Computed values

According to optB88-vdW on rev-vdW-DF2 geometries, an ordered monolayer of the carboxylic acid C3H6O2 (R-COOH → RCOO* + ½ H2, R = ethyl) on (110) face of bare molybdenum (Γ = 3.58 molecules nm⁻², 1/cell) (remark: not checked against measurements; noisy by about 0.05 eV) has a work function of the bare surface of 4.86 eV.
At the optB88-vdW on rev-vdW-DF2 geometries level, an ordered monolayer of the phosphonic acid C4H11O3P (R-PO(OH)2 → RPO3* + H2, R = butyl) on bare Cu(100) (4.51 molecules per nm², 2 per cell) (remark: not checked against measurements; noisy by about 0.05 eV) shows a work function of the bare surface of 4.83 eV.